At the rev-vdW-DF2 level, an ordered monolayer of the thiol C11H22S (R-SH → RS* + ½ H2, R = undec-10-enyl) on clean (100) facet of TiN (packing density 3.2 molecules/nm², 2 per supercell) (remark: this kind of calculation missed its lab check; such changes were mostly too negative) shows a ΔWF upon coating of 1.04 eV.

According to r2SCAN+rVV10, an N atom (bonded to 2 C and Hf, and to Si of the surface) of intact adsorbed Hf(NEtMe)4 on amorphous SiO2 surface with F at an areal density of 4.1 atoms/nm² (surface concentration Γ = 0.69 nm⁻²) (remark: one small patch, and a learned potential made the glass; the surface is metastable, as it has a lower form) has a N–C bond length of 1.49 Å, a N–Hf bond length of 2.33 Å, a N–Si bond length to the surface of 1.88 Å and a height h above the top non-H atom of the adsorbate-free slab of 0.6 Å.

At the HSE level, interstitial B near the interface of HfO2/SiO2 on Si(001) (model 2) (0.0 Å into the amorphous SiO2 from interface 3, the second interface of SiO2 with HfO2, bonded to 2 O at charge +3, bonded to 2 Hf + 1 O at charge -1) (remark: one site in one model; a metastable level; includes a wider rearrangement of the stack; not converged with the cell's size; its depth differs with its charge; this method missed its lab check) shows an energy of the +3/+2 charge transition level above the valence-band maximum of silicon of 0.09 eV, a depth of the (+3/+2) transition level below the Si conduction band edge of 1.04 eV, a trap energy ET − EV for the +3/+2 transition, with respect to the a-HfO2 valence band of 2.84 eV, an Ec − E(+3/+2), amorphous HfO2 of 2.72 eV, a trap energy ET − EV for the +3/+2 transition, with respect to the a-SiO2 valence band of 3.68 eV and an Ec − E(+3/+2), amorphous SiO2 of 3.80 eV.

According to rev-vdW-DF2, subsurface O_i in Ti(0001) (1.9 × 10¹⁴ O atoms/cm², most stable position in the 2.15–4.3 Å depth range) (remark: magnetic, but relaxed without spin) has a lowest of the three O normal-mode frequencies in a rigid host of 459 cm-1, an O local vibrational mode (LVM) frequency, middle of three, host frozen of 460 cm-1 and a highest of the three O normal-mode frequencies in a rigid host of 483 cm-1.

At the HSE level, a missing Te atom (VTe) in ZnTe (lowest-energy structure taken separately for each charge) (remark: not checked against measurements) shows a formation energy change ΔE_form of the defect in charge state 0 for a -1.5% hydrostatic change in cell volume of -68 meV, a formation energy change ΔE_form of the defect in charge state 0 for a +1.5% hydrostatic change in cell volume of 46 meV, an E_f(ε) − E_f(0) for charge state q = 0, biaxial strain ε = -2% in the (001) plane, most favorable orientation of -190 meV, an E_f(ε) − E_f(0) for charge state q = 0, biaxial strain ε = +2% in the (001) plane, most favorable orientation of 3 meV, a change in defect formation energy at -1% strain under uniaxial stress along [110] for charge state 0, most favorable orientation of -79 meV and a change in defect formation energy at +1% strain under uniaxial stress along [110] for charge state 0, most favorable orientation of -6 meV.

At the PBEsol on r2SCAN geometries level, vacancy-mediated K diffusion in orthorhombic NiSi (space group Pnma, no. 62) (Si sublattice, paired with V_Si, lattice parameters b < a < c) (remark: not checked against measurements; the host rearranges differently round the pair and the lone vacancy) shows an Eb(solute–vacancy), with Eb > 0 for attraction of 0.91 eV.

According to ωB97X-D3(BJ), the reactant complex of the gas-phase protolysis Pt(MeCp)(CH3)2(OH) + H2O → Pt(MeCp)(CH3)(OH)2 + CH4 (S = 0) has an entropy relative to the separated reactants at 298 K and 1 bar of -135.9 J/(mol K) and a Hirshfeld charge of the first reactant fragment of 0.10 e.

At the PW6B95-D3(BJ)//ωB97X-D3(BJ) level, the gas-phase oxidative addition RhCp(CO) + H2S → RhHCp(SH)(CO) (remark: the same calculation in ωB97M-V missed its lab check on transition metals' reaction enthalpies) shows a ΔH_rxn at 298 K of -141.8 kJ/mol.

At the r2SCAN+rVV10//rev-vdW-DF2 level, surface AlH(CH3)2 splitting into AlH(CH3) and CH3, all adsorbed, on Al/Ni-terminated NiAl(110) precovered with 2.4 C5H5 (Cp) per nm² (simulation cell of 1.64 nm² in the surface plane) (remark: the same calculation in rev-vdW-DF2 missed its lab check on clean surfaces' barriers; the search may have missed a lower arrangement of the layer; any barrier to entering the layer is left out) shows an apparent activation energy relative to the gas-phase reactant of -1.41 eV.

At the HSE level, Si on Hf's site near the interface of monoclinic HfO2(001) on amorphous SiO2 (d = 3.9 Å from interface 1 into the monoclinic HfO2 layer, site with 7 O nearest neighbours) (remark: one site in one model) shows a total spin magnetic moment (q = +2) of 0.00 μB, a nearest-neighbor distance of the Si atom, to O, charge state +2 of 1.685 Å and an IAO partial charge on Si (charge state +2) of 1.68 e.

According to LAK on r2SCAN geometries, an O atom (bonded to 2 In and 2 Ga; 3.02 Å from the defect) at an O vacancy holding one H (charge +1; as H on metal; the missing O was bonded to 1 In and 2 Ga; nearest metals Ga at 1.7 Å, In at 2.0 Å, Ga at 2.6 Å, Ga at 3.3 Å and In at 3.4 Å) in amorphous InGaO_x (In/Ga = 1/2) (remark: such values missed their lab check; a learned potential made the glass) has an electric quadrupole coupling constant C_Q of the O-17 nucleus of 1.33 MHz.

According to HSE, C interstitial near the polar-face interfaces of SiO2 on 4H-SiC, model 3 (5.0 Å into the amorphous SiO2 from interface 2, the C face, (000-1), of 4H-SiC against SiO2, bonded to 1 O + 1 Si at charge +2, bonded to 1 O + 2 Si at charge -2, Fermi level at the VBM of 4H-SiC, against graphite) (remark: one site in one model; includes a wider rearrangement of the stack; not converged with the cell's size; not checked against measurements) has a defect formation energy in charge state +2 of 3.70 eV.